With HISS, we obtain for the (11-20) surface of Pd2Cu7 (space group P-31m) (9.0 Å film) (remark: doubtful: it includes the strain energy of another functional's geometry) a γ_surf of 1.45 J/m².

Calculations on Sc4Pd2Ag (space group R-3m, No. 166) with r²SCAN+rVV10 yield an average volume per atom of 20.0 Å³/atom.

Calculations on IrAsTe (space group P213, No. 198) with SCAN0 yield an optical transition energy (median) of 5.227 eV.

Calculations on a neutral C interstitial in Mo2CrIr5 (space group Amm2) (32-atom cell) with HSE06 yield a DOS within ~0.4 eV of EF of 0.469 states/eV per atom.

With HSE06, we obtain for CdCu2O3 (space group P2/m, No. 10) a calculated band gap Eg of 0.00 eV.

Calculations on a (110) film of Ni3InAl2 (about 8 Å thick (on the ordered crystal's own axes), with Mg for the outermost Al) with PBEsol yield an average distance from each atom to its closest neighbor of 2.453 Å, a geometric thickness (center to center of the outermost atoms) of 6.884 Å and a distance from a substituted site to the nearest host atom in the film of 2.568 Å.

With r²SCAN, we obtain for the (11-20) surface of MgCd3S3Se (space group P3m1) (4.1 Å film) a γ_surf of 0.39 J/m².

With r²SCAN+rVV10, we obtain for neutral molybdenum on the selenium site (site 1 of 4) in WTiMo2Se8 (space group Imm2, No. 44) (24-atom cell) (remark: doubtful: the cells may differ in a second way, such as a distortion that only some of them made, so their differences needn't come from the stated change) a DOS within ~0.4 eV of EF of 0.254 states/eV per atom.

Calculations on Fe3Ni (space group I4/mmm, No. 139) with SOGGA yield a DOS within ~0.4 eV of EF of 1.310 states/eV per atom, a spin polarization near EF of -12.09 % and a highest spin magnetic moment among all atomic sites of 2.450 μ_B.

Calculations on a two-dimensional structure of ZnSbI (space group Cmcm, No. 63) (2 layers) with PBEsol+D3(BJ) (remark: doubtful: the result may have an error that comes from the set-up or the analysis) yield a conduction band minimum below the vacuum level of 4.04 eV.

Calculations on Hf4AlC2Te (space group P-6m2) with optB88-vdW (remark: doubtful: it includes the strain energy of another functional's geometry) yield a formation enthalpy of -0.83 eV per atom.

With HSE06, we obtain for TlIn2WO3F3 (space group R3, No. 146) a formation enthalpy of -1.85 eV per atom.

Calculations on a (100) slab of Al2BP3 (space group Imm2, No. 44) (3.6 Å film) with r²SCAN+D3(BJ) yield a γ_surf of 0.91 J/m².

Calculations on Pd substituting for Ta (6-fold site) in Ta4AlC3 (space group P63/mmc) (12.5% Pd) with r²SCAN yield a cell parameter a of 3.138 Å, a lattice constant c of 24.01 Å, a mean distance between the dopant and its 6 nearest neighbours of 2.281 Å and an atomic volume change ΔΩ/Ω0 of 0.275 %.

With HISS, we obtain for Fe substituting for Cu in CuAl2O4 (space group Fd-3m) (1 in 4) a DOS within ~0.4 eV of EF of 0.008 states/eV per atom, a total spin magnetic moment of the cell of 7 μ_B and a highest spin magnetic moment among all atomic sites of 4.062 μ_B.

Calculations on a film with its surfaces parallel to the (0001) planes of Fe (about 8 Å thick, with Ni for the outermost Fe) with PBEsol (remark: doubtful) yield a highest spin magnetic moment among all atomic sites of 2.305 μ_B.

Calculations on ordered chalcopyrite ZnSnP2 with HSE06 yield a calculated max. energy gap near EF of 1.703 eV and a calculated energy of the lowest unoccupied state relative to the highest occupied state of 1.703 eV. Measurements on ZnSnP2 (I-42d) find a band gap of 1.45 eV (chalcopyrite).

Calculations on a boron substitutional on carbon in Cr5Ge3C (space group P63/mcm, No. 193) (25% B) with PBEsol+DMFT yield a largest long-lived d-shell local moment in the paramagnetic state of 0.619 μ_B and a largest instantaneous d-electron local moment of 2.027 μ_B.

Calculations on Ti2HfIr2CoAl2 (space group P-4m2, No. 115) with LDA yield a DOS within ~0.4 eV of EF of 0.761 states/eV per atom.

Calculations on Al substituting for Hg (site 2 of 2) in CdHg4Te5 (space group Cm) (1 in 12) with r²SCAN yield a cell parameter a of 7.972 Å, a cell parameter along the b axis of 23.30 Å, a lattice constant c of 4.635 Å, a mean distance between the dopant and its 4 nearest neighbours of 2.671 Å and an atomic volume change ΔΩ/Ω0 of -0.141 %.

Calculations on a gallium substitutional on indium in Pt9ZnIn2 (space group P4/mmm, No. 123) (1 in 4) with r²SCAN yield a cell parameter a of 3.966 Å, a lattice constant c of 11.83 Å, a mean distance between the dopant and its 12 nearest neighbours of 2.787 Å and an atomic volume change ΔΩ/Ω0 of -1.288 %.

With r²SCAN, we obtain for the (100) surface of MgZn3O4 (space group Cmcm) (7.8 Å film) a γ_surf of 3.05 J/m².

With HISS, we obtain for a two-dimensional structure of TaMoSe4 (space group Pmma, No. 51) (4 layers) a DOS within ~0.2 eV of EF of 0.369 states/eV per atom.

Calculations on an arsenic substitutional on sulfur (site 4 of 4) in W3MoS4Se2Te2 (space group P3m1, No. 156) (1 in 16) with r²SCAN+D3(BJ)-ATM yield a calculated energy of the lowest unoccupied state relative to the highest occupied state of 0.000 eV.